DFT results

| compound | space group | system | method | remark | formation energy [eV per atom] | lab value |
|---|---|---|---|---|---|---|
| TiAl2 | Cmmm | - | RPBE | doubtful: it includes the strain energy of another functional's geometry | -0.4 | - |
| Ca<sub>3</sub>P<sub>2</sub>O<sub>8</sub> | R-3m, #166 | - | revTPSS | - | -2.9 | Ca3P2O8 (β (low-temperature form), R3c): formation enthalpy = -984.9 kcal/mol (298 K) |
| ZnHgTe<sub>2</sub> | Cm, #8 | - | MACE-MPA-0 (machine-learned potential) | - | -0.3 | - |
| Hf2ZrS3Se3 | Cm | sheet, 1 layer | PBE+D3(BJ) | - | -1.4 | - |
| LaSO | Cmce, #64 | - | PBEsol | - | -2.7 | - |
| Mg<sub>2</sub>CdZnS<sub>3</sub>O | Pm, #6 | - | PBEsol | - | -1.3 | - |
| Y3Sc5N8 | Cmm2 | - | LDA | - | -2.2 | - |
| In<sub>3</sub>GaPAs<sub>2</sub>Sb | Pm, #6 | - | r2SCAN | doubtful: it includes the strain energy of another functional's geometry | -0.3 | - |
| chalcopyrite LiInTe2 | I-42d | - | rev-vdW-DF2 | doubtful: it includes the strain energy of another functional's geometry | -0.6 | - |
| HfTiZr2O8 | P1 | - | SevenNet-l3i5 (machine-learned potential) | - | -3.3 | - |
| Ga<sub>2</sub>AsSb | P3m1, #156 | - | r2SCAN | - | -0.3 | - |
| β-quartz germanium(IV) oxide | P6<sub>2</sub>22, #180 | - | revPBE | - | -1.4 | GeO2 (phase not stated): formation enthalpy = -580 kJ/mol (298 K) |
| Na<sub>6</sub>ZnSe<sub>3</sub>S | P6<sub>3</sub>mc, #186 | - | PET-OMat-S (machine-learned potential) | - | -1.0 | - |
| Bi<sub>2</sub>Ge<sub>2</sub>O<sub>7</sub> | Fd-3m, #227 | - | rSCAN | doubtful: it includes the strain energy of another functional's geometry | -1.6 | - |
| Ru<sub>3</sub>TiAl<sub>2</sub> | P-3m1, #164 | - | PBEsol | - | -0.7 | - |
| hexagonal Pd<sub>2</sub>Ge | P-62m, #189 | - | LDA | - | -0.6 | - |
| Ir<sub>9</sub>Ag<sub>2</sub>Cu | Pm, #6 | - | SevenNet-l3i5 (machine-learned potential) | - | 0.1 | - |
| FeNbSe<sub>4</sub> | Cm, #8 | nanosheet, 1-layer-thick film | LDA | doubtful: it includes the strain energy of another functional's geometry | -0.6 | - |
| Fe2TeSO8F2 | C2 | - | PBEsol | not the ground state | -1.3 | - |
| PdNb2S6 | C2/m | sheet, 1 layer | PET-MAD-S 1.6 (machine-learned potential) | doubtful: it includes the strain energy of another functional's geometry | -1.0 | - |
| 1T-stannic selenide | - | - | PBE+rVV10L | doubtful: it includes the strain energy of another functional's geometry | -0.4 | formation enthalpy = -124.7 kJ/mol (298 K) |
| Ti<sub>2</sub>AgCu | P4mm, #99 | - | PBE | doubtful: it includes the strain energy of another functional's geometry | -0.1 | - |
| ScInGe<sub>2</sub>O<sub>7</sub> | C2, #5 | - | r2SCAN | doubtful: it includes the strain energy of another functional's geometry | -2.3 | - |
| Pb2SnGeS4 | Pm | - | rev-vdW-DF2 | - | -0.6 | - |